2H-aluminium nitride, C replacing N neighboring Ge replacing Al (C_N–Ge_Al), Cs-symmetric defect, net charge 0
functional: RPBE at r2SCAN's lattice
d(C–Ge) at the defect: 1.852 Å